compound	case	method	remark	result
clean (111) surface of copper	S atom (bonded to H and C, and to Cu of the surface) of intact adsorbed BuSH, coverage 1.14 per nm²	PBEsol ΔSCF on r2SCAN+rVV10 geometries	its lab check passed, but had no case like this	binding energy of the S 2p3/2 photoemission line (zero at the Fermi level, calibrated using one measured line) 163.56 eV
am-Al2O3 with a surface OH concentration of 7.2 per nm²	S atom (bonded to 3 O and C) of intact adsorbed MeSO3H, coverage 0.90 per nm²	r2SCAN ΔSCF on r2SCAN+rVV10 geometries	its lab check passed, but had no case like this; one small patch, and a learned potential made the glass; the surface is metastable, as it has a lower form; at best metastable, as a reacted form is lower	S 2p3/2 BE (vs. E_vac of the adsorbate-free surface, one-point calibration to experiment) 174.34 eV
clean (111) surface of iridium	S atom (bonded to 3 Ir of the surface) of reacted COS (split into CO (on Ir) and S (on Ir)), coverage 0.98 per nm²	RPBE ΔSCF on r2SCAN+rVV10 geometries	its lab check passed, but had no case like this; other products may be lower	binding energy of the S 2p3/2 photoemission line (zero at the Fermi level, calibrated using one measured line) 162.07 eV
dried amorphous SiO2 surface with strained, exposed Si and a free OH density of 1.4 nm⁻²	S atom (in CH3O3S; bonded to 3 O and C) of reacted MeSO3H (split into CH3O3S (on Si) and H (on O)), coverage 0.69 per nm²	PBEsol ΔSCF on r2SCAN+rVV10 geometries	its lab check passed, but had no case like this; one small patch, and a learned potential made the glass; the surface is metastable, as it has a lower form; other products may be lower	S 2p3/2 BE (vs. E_vac of the adsorbate-free surface, one-point calibration to experiment) 174.54 eV
clean (0001) surface of ruthenium	S atom (bonded to H and C, and to 2 Ru of the surface) of intact adsorbed EtSH, coverage 0.99 per nm²	r2SCAN ΔSCF on r2SCAN+rVV10 geometries	its lab check passed, but had no case like this; at best metastable, as a reacted form is lower	binding energy of the S 2p3/2 photoemission line (zero at the Fermi level, calibrated using one measured line) 164.06 eV
H:Si0.5Ge0.5(100)-(2×1) with both atoms of every dimer singly H-terminated	S atom (in ClOS; bonded to O and Cl) of reacted SOCl2 (split into ClOS (on Si) and Cl (on Ge)), coverage 0.82 per nm²	r2SCAN ΔSCF on r2SCAN+rVV10 geometries	its lab check passed, but had no case like this; one random arrangement of the alloy; other products may be lower; less sure, as electrons probably drifted into a level that the hole pulls down	S 2p3/2 BE (vs. E_vac of the adsorbate-free surface, one-point calibration to experiment) 169.21 eV
pristine NiAl (110) facet	S atom (bonded to H and C, and to Ni of the surface) of intact adsorbed EtSH, coverage 1.08 per nm²	PBEsol ΔSCF on r2SCAN+rVV10 geometries	its lab check passed, but had no case like this	binding energy of the S 2p3/2 photoemission line (zero at the Fermi level, calibrated using one measured line) 163.67 eV
bare W(110)	S atom (bonded to 2 C, and to W of the surface) of intact adsorbed thiophene, coverage 0.88 per nm²	r2SCAN ΔSCF on r2SCAN+rVV10 geometries	its lab check passed, but had no case like this; at best metastable, as a reacted form is lower	binding energy of the S 2p3/2 photoemission line (zero at the Fermi level, calibrated using one measured line) 163.28 eV
CoSi2(111) (bare, Si-Co-Si termination)	S atom (in SH; bonded to H, and to Si and Co of the surface) of reacted H2S (split into SH (on Co and Si) and H (on Co)), coverage 0.91 per nm²	RPBE ΔSCF on r2SCAN+rVV10 geometries	its lab check passed, but had no case like this; other products may be lower	binding energy of the S 2p3/2 photoemission line (zero at the Fermi level, calibrated using one measured line) 162.60 eV
HfO2(-111) (monoclinic, hydroxylated, 2.3 terminal OH nm⁻² + 2.3 bridging OH nm⁻²)	S atom (in ClOS; bonded to O and Cl, and to O of the surface) of reacted SOCl2 (split into ClOS (on Hf and O) and Cl (on Hf)), coverage 0.76 per nm²	PBEsol ΔSCF on r2SCAN+rVV10 geometries	its lab check passed, but had no case like this; other products may be lower; less sure, as electrons probably drifted into a level that the hole pulls down	S 2p3/2 BE (vs. E_vac of the adsorbate-free surface, one-point calibration to experiment) 172.27 eV
bare Si(100), with buckled dimers (p(2×2))	S atom (bonded to 4 F, and to 2 Si of the surface) of intact adsorbed SF4, coverage 0.85 per nm²	PBEsol ΔSCF on r2SCAN+rVV10 geometries	its lab check passed, but had no case like this; at best metastable, as a reacted form is lower; less sure, as electrons probably drifted into a level that the hole pulls down	S 2p3/2 BE (vs. E_vac of the adsorbate-free surface, one-point calibration to experiment) 171.90 eV
clean (110) surface of molybdenum	S atom (bonded to H and C, and to 2 Mo of the surface) of intact adsorbed EtSH, coverage 0.89 per nm²	RPBE ΔSCF on r2SCAN+rVV10 geometries	its lab check passed, but had no case like this; at best metastable, as a reacted form is lower	binding energy of the S 2p3/2 photoemission line (zero at the Fermi level, calibrated using one measured line) 164.00 eV
clean (111) surface of rhodium	S atom (bonded to 2 O, and to 2 Rh of the surface) of intact adsorbed SO2, coverage 1.01 per nm²	PBEsol ΔSCF on r2SCAN+rVV10 geometries	-	binding energy of the S 2p3/2 photoemission line (zero at the Fermi level, calibrated using one measured line) 164.94 eV
clean NiSi(010) (Pnma setting, b the shortest axis)	S atom (in F3S; bonded to 3 F, and to Ni of the surface) of reacted SF6 (split into F3S (on Ni) and 3 × F (on Si)), coverage 0.89 per nm²	r2SCAN ΔSCF on r2SCAN+rVV10 geometries	its lab check passed, but had no case like this; the thin slab distorts; the surface is metastable, as it has a lower form; other products may be lower	binding energy of the S 2p3/2 photoemission line (zero at the Fermi level, calibrated using one measured line) 167.55 eV
pristine RuAl (110) facet	S atom (bonded to 2 H, and to 2 Ru of the surface) of intact adsorbed H2S, coverage 1.00 per nm²	r2SCAN ΔSCF on r2SCAN+rVV10 geometries	its lab check passed, but had no case like this; at best metastable, as a reacted form is lower	binding energy of the S 2p3/2 photoemission line (zero at the Fermi level, calibrated using one measured line) 164.29 eV
bare Co(0001)	S atom (in C2H5S; bonded to C, and to 3 Co of the surface) of reacted EtSH (split into C2H5S (on Co) and H (on Co)), coverage 1.19 per nm²	RPBE ΔSCF on r2SCAN+rVV10 geometries	its lab check passed, but had no case like this; other products may be lower	binding energy of the S 2p3/2 photoemission line (zero at the Fermi level, calibrated using one measured line) 162.25 eV
zinc-blende ZnS(110), with one H2S for each top Zn, a third of them split into SH and H	surface S atom (bonded to 3 Zn, and to Hf of the adsorbate; 1.7 Å below the adsorbate-free surface's top heavy atom) beside the adsorbed product of the step S-H* + HfCl4 → S-HfCl3* + HCl, coverage 0.82 per nm²	r2SCAN ΔSCF on r2SCAN+rVV10 geometries	its lab check passed, but had no case like this; the surface is metastable, as it has a lower form; the product may have lower forms	S 2p3/2 BE (vs. E_vac of the adsorbate-free surface, one-point calibration to experiment) 166.55 eV; S 2p3/2 BE shift from the substrate signal 0.18 eV; initial-state component of the S 2p3/2 binding energy shift with respect to the substrate line 0.12 eV; core-hole screening contribution to the S 2p3/2 BE shift relative to the substrate signal 0.06 eV